The recoil ejection of AlF from the surface of F/Al(110) at a coverage of 8.9 atoms/nm² (kick along the outward normal to the group AlF as a whole, which has 4 Al-F and 1 Al-Al bonds to the surface and whose Al lies 1.43 Å below the highest atom, 0.90 nm² cell at 0 K) was studied in RPBE on r2SCAN geometries (remark: the same calculation in r2SCAN missed its lab check on differences between elements' cohesive energies), where its energy required to fully detach neutral AlF without re-optimisation of either fragment equals 6.74 eV.